First-principles data

4H-carborundum, -1.6% biaxial strain in the (11-20) plane by GFN1-xTB (tight binding) -> electron effective mass m* 0.54 m_0 [experiment: unstrained SiC (4H, P63mc): electron mass 0.36 m_e (conductivity)]
WMoS4 (No. 187), -1.2% biaxial strain in the (0001) plane by PBEsol+SOC -> electron effective mass m* 0.49 m_0
GeSi11 (No. 8), +2.4% biaxial strain in the (001) plane by GGA-PBE (remark: doubtful: the gap is so narrow that the bands may be inverted) -> electron effective mass m* 0.28 m_0
CsTlTiH6 (P3m1) by r²SCAN (remark: doubtful) -> electron effective mass m* 5.97 m_0
In3Ga2AlP6 (No. 8), +1% uniaxial strain along [100] by GGA-PBEsol -> electron effective mass m* 0.10 m_0
Mg2ZnO3 (No. 139), +0.8% biaxial strain in the (001) plane by optB88-vdW -> electron effective mass m* 0.29 m_0
Ag4WO4 (No. 139) by DFT-LDA -> electron effective mass m* 0.26 m_0
HfTi2SiO8 (No. 10) by optB88-vdW -> electron effective mass m* 1.09 m_0
Cd3MgSn2O8 (No. 6) by PW91 -> electron effective mass m* 0.18 m_0
ScAlN2 (Pna21), -0.75% biaxial strain in the (100) plane by DFT-LDA -> electron effective mass m* 1.14 m_0
Zn3S2Se (No. 156), +1.5% biaxial strain in the (0001) plane by GGA-PBE -> electron effective mass m* 0.14 m_0
GeSi5C6 (P31m), -0.5% biaxial strain in the (10-10) plane by GFN1-xTB (tight binding) -> electron effective mass m* 0.51 m_0